Q: What does r²SCAN+D3(BJ) give for the neutral Mg vacancy in CdI2-type MgCl2 (27-atom supercell at +1% equibiaxial strain parallel to (0001), Mg-rich growth conditions)?
A: The formation energy is 8.74 eV.